Calculated properties

| formula | symmetry | case | method | remark | result |
|---|---|---|---|---|---|
| monoclinic zirconia | - | tungsten-for-zirconium substitution, overall spin moment 2 μB when the defect charge is 0, 3 μB when it is -1 | HISS | the host also self-traps holes; such values missed their lab check | vertical photoluminescence energy for hole capture at charge -1 3.98 eV |
| beta-silicon nitride | P63/m, hexagonal | cadmium-for-silicon substitution, overall spin moment 1 μB when the defect charge is -1, 0 μB when it is -2 | HSE06 | such energies were too low in their lab check | vertical emission energy for radiative electron capture at charge state -1 3.46 eV; vertical defect-to-conduction-band transition energy, initial charge -2 5.04 eV; vertical photoluminescence energy for hole capture at charge -2 0.72 eV; vertical optical ionization energy, hole to the valence band, initial charge state -1 2.31 eV |
| monoclinic HfO2 | P21/c | Sn on Hf's site next to a vacancy of O, on the O site with 3 Hf neighbours at a mean 2.08 Å, net spin 1 μB at charge -1 and 0 μB at charge -2 | HISS | the host also self-traps holes; such values missed their lab check | vertical photoluminescence energy for hole capture at charge -2 4.97 eV; vertical optical ionization energy, hole to the valence band, initial charge state -1 6.57 eV |
| beta-gallium oxide | - | tellurium-for-oxygen substitution, 3-fold Ga-coordinated O site, mean distance 1.91 Å, total magnetic moment 0 μB for q = +2 and 1 μB for q = +1 | DD-r²SCAN | a lower electronic state was found; one charge is never the lowest (negative U); such values missed their lab check | vertical emission energy for radiative electron capture at charge state +2 0.63 eV; vertical defect-to-conduction-band transition energy, initial charge +1 4.60 eV |
| c-indium oxide | - | copper-for-indium substitution, on In bonded to 6 O at 2.19 Å on average, magnetization 2 μB per cell at charge 0 and 1 μB per cell at charge -1, not the lowest-energy form at charge 0 | HSE06 | such energies were too low in their lab check | vertical emission energy for radiative electron capture at charge state 0 0.22 eV; vertical defect-to-conduction-band transition energy, initial charge -1 2.06 eV |
| wurtzite GaN | P63mc | vacancy of N next to interstitial H, net spin 1 μB at charge +1 and 0 μB at charge 0 | DD-r²SCAN | one charge is never the lowest (negative U); such values missed their lab check | vertical emission energy for radiative electron capture at charge state +1 0.23 eV; vertical defect-to-conduction-band transition energy, initial charge 0 2.44 eV; vertical photoluminescence energy for hole capture at charge 0 1.25 eV; vertical optical ionization energy, hole to the valence band, initial charge state +1 3.46 eV |
| HfZrO4 | Pc | Pt on Hf's site, net spin 0 μB at charge 0 and 1 μB at charge -1 | DD-r²SCAN | the host also self-traps holes; such values missed their lab check | vertical photoluminescence energy for hole capture at charge -1 1.53 eV; vertical optical ionization energy, hole to the valence band, initial charge state 0 5.03 eV |
| zinc-blende Si0.5Ge0.5 | - | iron interstitial, ordered alloy, total magnetic moment 3 μB for q = +1 and 2 μB for q = 0 | HISS | such values missed their lab check | vertical emission energy for radiative electron capture at charge state +1 0.10 eV; vertical defect-to-conduction-band transition energy, initial charge 0 0.39 eV; vertical photoluminescence energy for hole capture at charge 0 0.96 eV; vertical optical ionization energy, hole to the valence band, initial charge state +1 1.25 eV |
| sinoite (disilicon dinitride oxide) | - | silicon vacancy, net spin moment: 0 μB for charge 0, 1 μB for charge -1, metastable defect configuration for charge -1 | HISS | one charge is never the lowest (negative U); such values missed their lab check | vertical emission energy for radiative electron capture at charge state 0 2.60 eV; vertical defect-to-conduction-band transition energy, initial charge -1 5.11 eV; vertical photoluminescence energy for hole capture at charge -1 2.32 eV; vertical optical ionization energy, hole to the valence band, initial charge state 0 4.83 eV |
| 4H-SiC | P63mc | Co on Si's site, on the hexagonal site of Si, net spin 4 μB at charge -1 and 3 μB at charge -2 | r²SCAN | the spin is unsure; such energies were too low in their lab check | vertical emission energy for radiative electron capture at charge state -1 0.74 eV; vertical defect-to-conduction-band transition energy, initial charge -2 1.18 eV; vertical photoluminescence energy for hole capture at charge -2 1.43 eV; vertical optical ionization energy, hole to the valence band, initial charge state -1 1.87 eV |
| InGaZnO4 | P2/m | Rh on Ga's site, with its cations ordered, net spin 1 μB at charge +1 and 2 μB at charge 0 | HISS | such values missed their lab check | vertical emission energy for radiative electron capture at charge state +1 0.92 eV; vertical defect-to-conduction-band transition energy, initial charge 0 3.57 eV; vertical photoluminescence energy for hole capture at charge 0 0.47 eV; vertical optical ionization energy, hole to the valence band, initial charge state +1 3.12 eV |
| diamond cubic Si | Fd-3m | Sb on Si's site next to interstitial N, net spin 1 μB at charge +1 and 0 μB at charge 0 | HISS | such values missed their lab check | vertical emission energy for radiative electron capture at charge state +1 0.24 eV; vertical defect-to-conduction-band transition energy, initial charge 0 1.30 eV; vertical photoluminescence energy for hole capture at charge 0 0.13 eV; vertical optical ionization energy, hole to the valence band, initial charge state +1 1.19 eV |